First-principles data

Compound; Space group; System; Functional; Remark; Result; experiment
wurtzite GaP; P6₃mc; -; LAK; -; "reciprocal of the direction-averaged inverse hole effective mass 0.300 m0; GH 68.55 GPa; Young's modulus (Voigt–Reuss–Hill average) 166.4 GPa; elastic stiffness coefficient c11 193.3 GPa; elastic stiffness coefficient c12 55.40 GPa"; "GaP (F-43m): shear modulus = 56.5 GPa, Young's modulus = 142 GPa; GaP (phase not stated): hole mass = 0.6 m_e (4 K)"
HfTiI₈; P2; -; GGA-PBE; -; reciprocal of the direction-averaged inverse hole effective mass 0.616 m0; -
Ba₂SbVO₆; Amm2; -; r2SCAN meta-GGA; -; reciprocal of the direction-averaged inverse hole effective mass 1.696 m0; -
SnSi₆C₇; I4̄m2; under biaxial strain of -2% in the (001) plane; GGA-PBE; doubtful; reciprocal of the direction-averaged inverse hole effective mass 0.762 m0; -
K₂PdC₂; P3̄m1; under biaxial strain of -2.25% in the (101̄0) plane; WC; doubtful; reciprocal of the direction-averaged inverse hole effective mass 0.652 m0; -
Au₂BiAsO₈; C2; -; GGA-PBE; -; reciprocal of the direction-averaged inverse hole effective mass 4.180 m0; -
HfSiC₂; R3m; -; GGA-PBEsol; doubtful; reciprocal of the direction-averaged inverse hole effective mass 1.218 m0; -
W₃MoS₈; Imm2; under biaxial strain of -0.8% in the (010) plane; GFN1-xTB (tight binding); -; reciprocal of the direction-averaged inverse hole effective mass 1.034 m0; -
Ba2ZrPbO6; Fm-3m; -; r2SCAN+rVV10; doubtful; reciprocal of the direction-averaged inverse hole effective mass 1.286 m0; -
ScTaO₄; Pmn2₁; -; GGA-PBE; doubtful; reciprocal of the direction-averaged inverse hole effective mass 3.753 m0; -
Sn₃Ge₄SeTe₆; Cm; -; r2SCAN meta-GGA; -; reciprocal of the direction-averaged inverse hole effective mass 0.291 m0; -
TaSbO₅; P2/m; -; GGA-PBEsol; -; "reciprocal of the direction-averaged inverse hole effective mass 1.528 m0; GH 69.26 GPa; Young's modulus (Voigt–Reuss–Hill average) 179.7 GPa; Voigt-Reuss-Hill Poisson ratio ν_VRH 0.297; polycrystalline longitudinal sound velocity 6.014 km/s"; -
Ga₄TeSe₂S; P3m1; ordering with P3m1 symmetry, 12% of pairs unlike; PBE+D3(BJ); -; "reciprocal of the direction-averaged inverse hole effective mass 0.293 m0; energy per atom referenced to the P3m1-ordered phase with 25% unlike pairs 0.351 meV atom⁻¹"; -
HP3-SiS₂; -; -; GLLB-SC; doubtful; reciprocal of the direction-averaged inverse hole effective mass 1.174 m0; -
SnSiC2; R3m; -; GGA-PBEsol; -; "reciprocal of the direction-averaged inverse hole effective mass 0.402 m0; GH 117.1 GPa; Young's modulus (Voigt–Reuss–Hill average) 285.5 GPa; elastic stiffness coefficient c11 342.2 GPa; elastic stiffness coefficient c12 88.42 GPa"; -
cuprite (Cu₂O); -; -; GGA-PBEsol; -; "reciprocal of the direction-averaged inverse hole effective mass 0.317 m0; GH 4.76 GPa; Young's modulus (Voigt–Reuss–Hill average) 14.12 GPa; elastic stiffness coefficient c11 144.2 GPa; elastic stiffness coefficient c12 127.7 GPa"; hole mass = 0.56 m_e, shear modulus = 10.35 GPa (cuprite), Young's modulus = 30.12 GPa (cuprite), C11 = 121 GPa, C12 = 100.3 GPa (pulse-echo)
LaYSc2O6; P-3m1; -; GGA-PBE; -; reciprocal of the direction-averaged inverse hole effective mass 1.642 m0; -
InGaS₂; P6̄m2; +2% equibiaxial strain in (0001), other strain components zero; PBE+rVV10L; -; reciprocal of the direction-averaged inverse hole effective mass 0.310 m0; -
La₂ZnTiO₆; R3̄; -; DFT-LDA; doubtful; reciprocal of the direction-averaged inverse hole effective mass 0.921 m0; -
PbSi₄C₅; R3m; +2.4% equibiaxial strain in (0001), other strain components zero; PBE+D3; -; "reciprocal of the direction-averaged inverse hole effective mass 0.623 m0; strain energy per atom 19.68 meV atom⁻¹; average of the two in-plane principal stresses (tension taken as positive) 10.57 GPa"; -
Na₂TaNbO₆; R3; -; r2SCAN+rVV10; doubtful; reciprocal of the direction-averaged inverse hole effective mass 5.324 m0; -
RbH8ScN4; P4/n; -; GGA-PBE; doubtful; reciprocal of the direction-averaged inverse hole effective mass 5.715 m0; -
ZnCdW2O8; P2; +1.6% uniaxial strain along [100], other dimensions held; r2SCAN meta-GGA; doubtful; reciprocal of the direction-averaged inverse hole effective mass 1.718 m0; -
Ga₂AlPAs₂; P3m1; under biaxial strain of +0.75% in the (112̄0) plane; GGA-PBEsol; -; "reciprocal of the direction-averaged inverse hole effective mass 0.139 m0; strain energy per atom 1.220 meV atom⁻¹; average of the two in-plane principal stresses (tension taken as positive) 1.182 GPa"; -
Ga₄TeSe₃; P3m1; uniaxial [112̄0] strain of -1.2%; vdW-DF-cx; -; "reciprocal of the direction-averaged inverse hole effective mass 0.274 m0; strain energy per atom 0.899 meV atom⁻¹; uniaxial stress (tension positive) -0.972 GPa"; -
In4Se3S; P3m1; -; r2SCAN+D3(BJ); -; reciprocal of the direction-averaged inverse hole effective mass 0.253 m0; -
LiPN2; I-42d; -; GGA-PBE; -; reciprocal of the direction-averaged inverse hole effective mass 1.266 m0; -
RbBaI₃; Pnma; -; GGA-PBEsol; doubtful; reciprocal of the direction-averaged inverse hole effective mass 0.889 m0; -
MgCO₃; Pnma; -; PBEsol+D3; doubtful; reciprocal of the direction-averaged inverse hole effective mass 4.787 m0; -
Mo2SSe3; -; sheet, +1.5% biaxial strain in its plane; GGA-PBE; -; reciprocal of the direction-averaged inverse hole effective mass 2.901 m0; -
GaAlN₂; P3m1; under biaxial strain of +1.5% in the (0001) plane; GGA-PBEsol; -; "reciprocal of the direction-averaged inverse hole effective mass 0.611 m0; strain energy per atom 6.556 meV atom⁻¹; average of the two in-plane principal stresses (tension taken as positive) 6.257 GPa"; -
GeSiO4; I-4; +1.2% biaxial strain in the (110) plane; GGA-PBE; doubtful; reciprocal of the direction-averaged inverse hole effective mass 4.736 m0; -